r2SCAN on HSE06 geometries gives Ga on Sn's site next to Zn on Sn's site in rutile SnO2 (P42/mnm) (charge -2, spin 1/2, about Cs symmetry, nucleus: Sn with 6 O at 2.01 to 2.09 Å, 4.74 Å from the atom with the most spin) (remark: the isotropic part lacks core polarization) an isotropic ¹¹⁹Sn hyperfine coupling constant A_iso of 25.7 MHz and an axial component b of the tin-119 hyperfine tensor (A∥ = A_iso + 2b) of 0.49 MHz.